Q: What does DFT-LDA give for the As1 In1 Pd2(100) surface (space group Pmn2₁) (7.1 Å thick film)?
A: The mean distance to the nearest neighbour is 2.493 Å, the distance between the film's outermost nuclei is 5.517 Å and the shortest distance between two atoms is 2.410 Å.

Task: estimate the r²SCAN+D3(BJ) result for a sheet of WMoS2Se2 (space group Pm) (3 layers).
Answer: electron affinity 4.12 eV

Task: estimate the DFT (PBEsol) result for the gamma titanium monoaluminide(110) surface (14.0 Å thick film).
Answer: density of states within about 0.2 eV of the Fermi level 0.995 states/eV per atom

Task: estimate the DFT (PBE) result for the (100) surface of HgCd2SeTe2 (space group I-4m2) (9.2 Å film).
Answer: electron affinity 4.34 eV

Task: estimate the DFT (PBEsol) result for the zirconium titanate(100) surface (space group I4̄m2) (5.8 Å thick film).
Answer: ionization potential 6.67 eV

Q: What does DFT (PBE) give for the Ge1 Si2(001) surface (space group C2/m) (H-capped slab of thickness 19.2 Å)?
A: The distance between the film's outermost nuclei other than H is 18.07 Å and the shortest distance between two atoms other than H is 2.367 Å.

Q: What does DFT (PBE) give for the (100) surface of HfNb2C3 (space group C2/m) (14.4 Å film)?
A: The surface energy is 3.21 J/m².

Task: estimate the PBE0@PBE result for KTaO3 (space group Amm2).
Answer: calculated band gap 4.66 eV
Experiment gives KTaO3 (Pm-3m) a band gap of 3.5 eV (n-type).